DFT results

DFT-HSE06 gives NiPt$_{2}$Si$_{4}$(11$\bar{2}$0) in R$\bar{3}$m, No. 166 (slab thickness = 5.7 Å) a calculated band gap E$_{g}$ of 0.00 eV.
PBEsol+D3(BJ) gives S$_{2}$SeZn$_{3}$(11$\bar{2}$0) in P3m1, No. 156 (slab thickness = 3.9 Å) a calculated band gap E$_{g}$ of 2.71 eV.
DFT-r2SCAN predicts that β-strontium cyanamide(10$\bar{1}$0) in R$\bar{3}$m, No. 166 (slab thickness = 3.4 Å) has a calculated band gap E$_{g}$ of 1.88 eV.
r²SCAN+rVV10 gives a sheet of TaSe2 in P-6m2 (1 layer) a calculated band gap E$_{g}$ of 0.00 eV. As measured, bulk TaSe2 (phase not stated) has a band gap of 0 eV (a metal, no gap).
HSE03 gives CScSnZr(11$\bar{2}$0) in P$\bar{6}$m2, No. 187 (slab thickness = 8.3 Å) a calculated band gap E$_{g}$ of 0.00 eV.
DFT-HSE06 gives Ag$_{3}$Ni$_{3}$Sn$_{2}$(11$\bar{2}$0) in R$\bar{3}$m, No. 166 (slab thickness = 8.7 Å) a calculated band gap E$_{g}$ of 0.00 eV.
DFT-HSE06 gives Hf3Ru2Ni in P4/mmm a calculated band gap E$_{g}$ of 0.00 eV.
optB88-vdW predicts that Si$_{6}$VW$_{2}$ in C222, No. 21 has a calculated band gap E$_{g}$ of 0.00 eV.
DFT-HSE06 predicts that C$_{2}$TiZr$_{2}$ in C2/m, No. 12 has a calculated band gap E$_{g}$ of 0.00 eV.
PBEsol+D3(BJ) predicts that Br$_{4}$CaLiNa in Cm, No. 8 has a calculated band gap E$_{g}$ of 4.12 eV.
TM predicts that the (010) surface of Hf2ZrIrAu2Al3 in Amm2 (17.5 Å film) has a calculated band gap E$_{g}$ of 0.00 eV.
DFT-PBEsol gives Al$_{6}$La$_{2}$Pd(10$\bar{1}$0) in P$\bar{3}$m1, No. 164 (slab thickness = 15.7 Å) a calculated band gap E$_{g}$ of 0.00 eV.
DFT-HSE06 gives ScBi2Se4Cl in C2/m a calculated band gap E$_{g}$ of 1.77 eV.
DFT-r2SCAN predicts that AgAl$_{6}$Ga$_{4}$Li$_{6}$Pd in P$\bar{6}$2m, No. 189 has a calculated band gap E$_{g}$ of 0.00 eV.
HISS predicts that Al$_{4}$Ir$_{2}$RhTi(11$\bar{2}$0) in R$\bar{3}$m, No. 166 (slab thickness = 4.3 Å) (remark: not the ground state) has a calculated band gap E$_{g}$ of 0.00 eV.
HSE03 gives NbNi$_{2}$(10$\bar{1}$0) in P6$_{3}$/mmc, No. 194 (slab thickness = 8.2 Å) a calculated band gap E$_{g}$ of 0.00 eV.